{"compound": "(101)-oriented alpha-cristobalite SiO2 with 4.9 Q3 Si-OH surface sites per nm²", "system": "band of the C-O stretch of CO bonded to Ru (the lower in wavenumber of 2 such; one mode per cell) at the reacting site after the step Ru(chd)(CO)3 → Ru(chd)(CO)2* + CO (chd = 1,3-cyclohexadiene), supercell cross-section 1.6 nm²", "method": "r2SCAN+rVV10", "remark": "not checked against measurements; the product may have lower forms", "out-of-plane IR intensity per cell [km/mol]": 7.7}
{"compound": "Zn impurity in a Σ13 [-111](431) symmetric tilt boundary of BCC Mo", "system": "0.99 at/nm² of solute", "method": "DFT-r2SCAN", "remark": "this method missed its lab check", "segregation energy at the most favorable segregation site, referenced to the lowest-energy bulk Mo site (negative means segregation is favorable) [eV]": -0.43}
{"compound": "wurtzite Al0.67Sc0.33N(0001) capacitor with short-circuited Mo(110) electrodes", "system": "8 cation planes thick, ordered alloy with zigzag chains of the rarer cation, bcc Mo strained to fit the film, single domain, with 1/3 F added for each outermost cation at its top interface, at the bottom electrode", "method": "PBEsol on r2SCAN+rVV10 geometries", "remark": "the same calculation in r2SCAN+rVV10 missed its lab check; an interface reacted; includes any change in the interface's bonding", "switching-induced shift of the electron injection barrier (P away from minus toward the electrode) [eV]": -0.35}
{"compound": "interstitial O near the interface of SiO2 with GaN of either polarity", "system": "depth 0.1 Å in GaN from interface 1 between Ga-face (0001) GaN and SiO2, coordinated by 2 Si at q = 0, by 2 Ga at q = -2", "method": "DFT-HSE06", "remark": "one site in one model", "total spin moment in charge state -1 [Bohr magnetons]": 1, "d(O–Ga), shortest bond of the O atom, q = -1 [Å]": 1.928, "Q(O) from IAO analysis, charge state -1 [e]": -0.50, "highest Hirshfeld atomic spin density, on O, q = -1 [Bohr magnetons]": 0.68}